Calculated properties

Compound & Space group & Case & Method & Remark & Result \\
\hline
molybdenite (molybdenum disulfide) & P6_3/mmc & Re_Mo-Se_S, 2H polytype, at the measured lattice, charge -1 & r2SCAN & such values missed their lab check, which had only other elements & initial-state S 2p core-level binding energy shift relative to the pristine crystal for an atom 3.3 Å from the defect center (higher value of 2 inequivalent site types at that distance) -0.28 eV; initial-state shift in Mo 3d core-electron binding energy (ΔCEBE) from its perfect-crystal value, for a single atom 3.3 Å from the defect center -0.28 eV; initial-state shift in S 2p core-electron binding energy (ΔCEBE) from its perfect-crystal value, for a single atom 3.4 Å from the defect center -0.22 eV; initial-state shift in Mo 3d core-electron binding energy (ΔCEBE) from its perfect-crystal value, for a single atom 3.5 Å from the defect center -0.60 eV; initial-state shift in S 2p core-electron binding energy (ΔCEBE) from its perfect-crystal value, for a single atom 3.6 Å from the defect center -0.33 eV; initial-state shift in Mo 3d core-electron binding energy (ΔCEBE) from its perfect-crystal value, for a single atom 3.9 Å from the defect center -0.32 eV \\
zinc blende ZnS & - & P_S defect, charge +3 & r2SCAN & such values missed their lab check, which had only other elements & S 2p binding energy shift from the defect-free crystal in the initial-state approximation, for one atom 3.7 Å from the defect centre (lower value of 2 site types at this distance) 0.77 eV; initial-state S 2p core-level binding energy shift relative to the pristine crystal for an atom 3.7 Å from the defect center (higher value of 2 inequivalent site types at that distance) 1.14 eV; initial-state shift in S 2p core-electron binding energy (ΔCEBE) from its perfect-crystal value, for a single atom 3.8 Å from the defect center 0.90 eV; initial-state shift in Zn 2p core-electron binding energy (ΔCEBE) from its perfect-crystal value, for a single atom 3.9 Å from the defect center 1.40 eV; initial-state shift in S 2p core-electron binding energy (ΔCEBE) from its perfect-crystal value, for a single atom 3.9 Å from the defect center 0.98 eV; initial-state shift in S 2p core-electron binding energy (ΔCEBE) from its perfect-crystal value, for a single atom 4.0 Å from the defect center 1.24 eV \\